With PBEsol+DMFT, we obtain for Ti4Pd in I4/mmm a largest long-lived d-shell local moment in the paramagnetic state of 0.252 μ_B, a maximum instantaneous local moment of a d shell of 1.690 μ_B and a mass enhancement factor of 1.230. Calculations on methane (CH4) in I-43m (at a pressure of 1.5 GPa) with r2SCAN+D4 yield a calculated bandgap energy of 8.80 eV. With r2SCAN meta-GGA, we obtain for AlInSbBi in Pmm2 (remark: without LO-TO splitting) a maximum zone-center phonon frequency (no LO-TO splitting) of 297 cm⁻¹. Calculations on LiScPb2O6 in R3 (+0.8% strain applied along the [11-20] axis) with HSE06 hybrid DFT yield a calculated bandgap energy of 2.25 eV. With DFT (PBEsol), we obtain for alpha-potassium bifluoride in I4/mcm a GH of 15.03 GPa, a Young's modulus (Voigt–Reuss–Hill average) of 38.48 GPa, an elastic stiffness coefficient c11 of 52.47 GPa, an elastic stiffness coefficient c12 of 25.29 GPa and an elastic stiffness coefficient c13 of 15.08 GPa. With r2SCAN+D3(BJ), we obtain for calcium chloride (CaCl2) in R-3m (remark: without LO-TO splitting) a maximum zone-center phonon frequency (no LO-TO splitting) of 236 cm⁻¹. With GAM, we obtain for Ag2GeTe2S in Cmc21 (at 3 GPa) (remark: without LO-TO splitting) a maximum zone-center phonon frequency (no LO-TO splitting) of 316 cm⁻¹. Calculations on TiVTaS6 in P3m1 (on the lattice of TiSnTaS6) with HSE06+D3(BJ) yield a density of electronic states g(E) within roughly 0.2 eV on either side of the Fermi level of 0.273 states/eV per atom, an electron spin polarization in an energy window around EF of 31.05 % and a maximum local spin moment of 1.170 μ_B.